DFT results

ferroelectric LiTaO<sub>3</sub> (space group R3c), Cl<sub>O</sub> center by HSE -> d<sub>NN</sub>(Cl–Li) at q = +1 2.19 Å, displacement of Cl from the lattice site in charge state +1 0.37 Å, d<sub>NN</sub>(Cl–Li) at q = 0 2.19 Å, displacement of Cl from the lattice site in charge state 0 0.39 Å
rhombohedral LiNbO<sub>3</sub> (space group R3c), Cl<sub>O</sub> center by DD-RSH-CAM -> d<sub>NN</sub>(Cl–Li) at q = +1 2.22 Å, displacement of Cl from the lattice site in charge state +1 0.34 Å, d<sub>NN</sub>(Cl–Li) at q = 0 2.22 Å, displacement of Cl from the lattice site in charge state 0 0.34 Å